{"formula": "clean Si(100)-p(2×2) surface with asymmetric dimers", "case": "C atom (in C5H5Mg; bonded to H, 2 C and Mg; one of 5 alike) of the adsorbed product of the step MgCp2 → Mg(C5H5)* + C5H5*, θ = 0.85 nm⁻²", "xc": "r²SCAN on r²SCAN+rVV10 geometries", "remark": "the product may have lower forms", "net Bader charge of the carbon atom in the ground state [e]": -0.13, "Bader charge of C with the core hole (hole charge included) [e]": -1.28, "screening electrons gained by the adsorbate with the core hole (Bader count, which overstates charge transfer)": 0.18, "full span of initial-state C 1s XPS shifts within the set of like atoms (highest − lowest) [eV]": 0.08}
{"formula": "amorphous In-Zn oxide (In:Zn = 5:1)", "case": "In atom (bonded to 6 O at 2.17 to 2.23 Å), defect-free, quenched sample 3", "xc": "r²SCAN", "remark": "such values missed their lab check, which had only other elements; a learned potential made the glass", "¹¹⁵In quadrupolar coupling constant C_Q [MHz]": 88, "EFG asymmetry parameter η": 0.70}
{"formula": "diamond-cubic Ge", "sg": "Fd-3m", "case": "In on Ge's site next to P on Ge's site, in its lowest form at each charge", "xc": "r²SCAN", "one third of the trace of the isotropic elastic dipole tensor, Tr(P)/3, in the 0 charge state (positive if the defect expands the lattice) [eV]": 2.9}
{"formula": "reaction Hf(NH2)CpCl* → Hf(NH2)(Cp)* + Cl* on Hf/N-terminated HfN(100)", "xc": "r²SCAN+rVV10//rev-vdW-DF2", "remark": "the same calculation in rev-vdW-DF2 missed its lab check", "forward barrier E_a,fwd, referenced to the adsorbed reactant [eV]": 0.42}